Calculated properties

With r²SCAN with semicore states, we obtain for an O atom (bonded to 2 In and 1 Ga at 1.81 to 2.13 Å) in a-InGaZnO₄ (cooling rate 3 K/ps) (defect-free, quenched sample 7) (remark: such values missed their lab check; a learned potential made the glass) a quadrupole coupling C_Q of ¹⁷O of 4.74 MHz.